The reaction O-H* + (O)2WCl3* → (O)3WCl2* + HCl (later ligand exchange; following O-H* + WCl5 → O-WCl4* + HCl and then O-H* + O-WCl4* → (O)2WCl3* + HCl; the grafted W is bonded to two O of the surface) on amorphous SiO2 with 4.1 OH/nm² (1.45 nm² cell) was studied in r²SCAN+rVV10 (remark: may be largely strain; one patch of a glass that a learned potential made), where its W-O internuclear distance across the new bond in the optimized product structure equals 1.88 Å.